r²SCAN+rVV10 run on C6H16GeI2P2 in P-1 finished: electrons per atom (filled shells, Ge 4s) = 1.8, band centre from the valence band top (filled shells, Ge 4s) = -6.19 eV, electrons per atom (filled shells, Ge 4p) = 2.2, electrons per atom (filled shells, C 2p) = 3.5, electrons per atom (filled shells, P 3p) = 2.8, electrons per atom (filled shells, H 1s) = 0.6